Computed values

At the HSE06 level, a chlorine dopant on an oxygen site (Cl_O) in bixbyite diindium trioxide shows a distance from the Cl atom to its nearest neighbour, In (charge +1) of 2.40 Å and a displacement of the Cl atom from the lattice site (charge +1) of 0.32 Å.